Computed values

According to r2SCAN meta-GGA, pyrochlore Sm2Sn2O7 (at 600 K) has a lattice thermal conductivity of 2.7 W/(m K), an isotopically pure lattice thermal conductivity of 2.7 W/(m K), a lattice thermal conductivity in 100 nm grains of 2.0 W/(m K), a lattice thermal diffusivity of 0.91 mm²/s, an isochoric heat capacity of 2.92 MJ/(m³ K) and a heat capacity weighted anharmonic linewidth percent of frequency of 6.4.
According to r²SCAN and r²SCAN+rVV10, tetragonal Cs2PdH4 [P4_2/mnm] has a static permittivity of 5.6.
At the r2SCAN meta-GGA level, orthorhombic Y2WO6 [P2_12_12_1] shows a highest polar longitudinal frequency of 848 cm-1.
At the HSE06+SOC level, hole carriers in tetragonal Be2SnSiAs4 [I-4] shows a Seebeck coefficient at 300 K (doping 1e+18 per cm³) of 358 μV/K, a Seebeck coefficient at 300 K (doping 1e+19 per cm³) of 195 μV/K, a Seebeck coefficient at 300 K (doping 1e+20 per cm³) of 95 μV/K and a Seebeck coefficient at 300 K (doping 1e+21 per cm³) of 34 μV/K.
According to HSE06+SOC, free carriers (electrons) in orthorhombic Sr2WO5 [Pnma] has a Seebeck coefficient at 600 K (doping 1e+18 per cm³) of -722 μV/K, a Seebeck coefficient at 600 K (doping 1e+19 per cm³) of -524 μV/K, a Seebeck coefficient at 600 K (doping 1e+20 per cm³) of -324 μV/K and a Seebeck coefficient at 600 K (doping 1e+21 per cm³) of -120 μV/K.
At the HSE06+SOC level, monoclinic K2Cu2ThS4 [C2/m] shows a undoped conductivity over relaxation time (best conducting, 900 K) of 0.00011 ×10¹⁸ per Ω m s, a undoped conductivity over relaxation time (second, 900 K) of 4.2e-05 ×10¹⁸ per Ω m s and a undoped conductivity over relaxation time (third, 900 K) of 5.9e-06 ×10¹⁸ per Ω m s.
At the r2SCAN meta-GGA level, trigonal La6Cu6O17 [P312] shows a mean phonon frequency of 303 cm-1, a Debye temperature of the mean phonon frequency of 580 K, a widest phonon gap of 8 cm-1, a zero point energy of 56.3 meV/atom and an isochoric specific heat at 298 K of 0.397 J/(g K).
At the r2SCAN meta-GGA level, Cu2CdSiSe2S2 [Fmm2] shows a strongest infrared line of 462 cm-1, a strongest infrared line's intensity of 580 km/mol, a total infrared intensity of 1978 km/mol and a highest polar longitudinal frequency of 489 cm-1.